Within r²SCAN, Ba₂Ag₅LaSe₅S in Cm (-1% equibiaxial strain in (010)) is found to have a theoretical Eg^dir of 1.734 eV.

Within TPSSh, Ca₄BiSe₂I in I4/mmm (in the unit cell of Ca₄BiTe₂I) is found to have a theoretical Eg^dir of 1.946 eV.

Within B1WC, Na₂AgPO₄ in I4̄2m is found to have a theoretical Eg^dir of 4.238 eV.

AlNbO₄ in I4₁md (in the unit cell of GaNbO₄) was studied in HSE06, where its theoretical Eg^dir equals 3.590 eV.

Within DD-RSH-CAM, α-Li₂O is found to have a theoretical Eg^dir of 9.189 eV.

Within HISS+SOC, Hg₂ZnSSe₂ in Imm2 is found to have a theoretical Eg^dir of 0.949 eV and a hole eff. mass (directional harmonic avg.) of 0.190 mₑ.

1T-PtS₂ (+0.75% shear deformation between [11̄00] and [0001]) was studied in HSE06+D3, where its theoretical Eg^dir equals 1.670 eV, its strain energy equals 0.072 meV atom⁻¹ and its shear stress equals 0.166 GPa.

SrCaHf2O6 in Imm2 was studied in HSE03+SOC, where its theoretical Eg^dir equals 5.454 eV, its Hill shear modulus equals 93.32 GPa, its E_VRH equals 236.3 GPa, its Hill-averaged Poisson ratio equals 0.266, its longitudinal sound velocity vl (polycrystalline) equals 6.353 km s⁻¹ and its transverse sound velocity vt of the polycrystalline aggregate equals 3.586 km s⁻¹.

Within evGW@r2SCAN, ordered Zn₀.₅Mg₀.₅Se₀.₂₅Te₀.₇₅ in R3m (under uniaxial strain of +2% in the [112̄0] direction) is found to have a theoretical Eg^dir of 3.003 eV.

Within HSE06, Na₂KPS₄ in I4̄2m (in the unit cell of Na₂TlPS₄) is found to have a theoretical Eg^dir of 3.758 eV.

ordered Ti₀.₂₅Zr₀.₇₅O₂ in I4̄2m was studied in HSE06, where its theoretical Eg^dir equals 5.203 eV.

Within r2SCANh, LuAl2GaN4 in Pmm2 is found to have a theoretical Eg^dir of 3.778 eV.

Within AM05, CsVCl₆ in F4̄3m is found to have a theoretical Eg^dir of 1.046 eV.

ordered Ga₁.₅Al₀.₅NP in Cm was studied in SCAN, where its theoretical Eg^dir equals 0.502 eV.

Within EV93, AlB₃P₄ in Cm (-0.8% equibiaxial strain in (010)) is found to have a theoretical Eg^dir of 1.058 eV.

ordered Mg₀.₄Cd₀.₂Zn₀.₄Se in R3m was studied in DD-r2SCANH, where its theoretical Eg^dir equals 2.756 eV.

Sc2InAlN4 in Pm was studied in PBE0, where its theoretical Eg^dir equals 3.948 eV.

Within HISS, MgSc₂GeO₆ in R3 is found to have a theoretical Eg^dir of 7.312 eV.

Within TM, K₂TaBiO₆ in Fm3̄m is found to have a theoretical Eg^dir of 0.827 eV.

Within PBEsol+D3(BJ), dehydroxylated pyrophyllite (Al2Si4O11) in P-1 (+1.5% biaxial strain in the (001) plane) is found to have a theoretical Eg^dir of 4.247 eV.

Within GW (G₀W₀@HSE06), Li₂NaTaS₄ in P4̄2m (+4.5% (001) biaxial strain, out-of-plane dimension fixed) is found to have a theoretical Eg^dir of 6.184 eV.

Ge₂Si in P3m1 was studied in HSE06, where its theoretical Eg^dir equals 1.515 eV.

NaAu₃ZrTe₄ in P4̄3m was studied in HSE06, where its theoretical Eg^dir equals 1.671 eV.

Within GW (G₀W₀@HSE06), CaClI in C2/m (under uniaxial strain of +1.5% in the [001] direction) (remark: doubtful: the step to a band edge, which was taken from another method's bands, may not hold here) is found to have a theoretical Eg^dir of 6.576 eV.